DFT results

Crystal  Functional  Result
Ir3Zn/Ir(111) at +2% strain, 210 °C  VASP (RPBE)  εd -1.75 eV; lowest ΔE for place exchange with the second layer -0.43 eV; ΔE_ads(CO) -1.86 eV; M-CO stretch of top-site CO 506 cm⁻¹; wavenumber of the C–O stretching vibration of CO adsorbed atop 2037 cm⁻¹
Rh/Ru(0001) under −0.5% strain at 220 °C  Ours   (PBE)  εd -2.13 eV; lowest ΔE for place exchange with the second layer 0.34 eV; ΔE_ads(CO) -1.63 eV; wavenumber of the C–O stretching vibration of CO adsorbed atop 2027 cm⁻¹; CO surface coverage 0.73 ML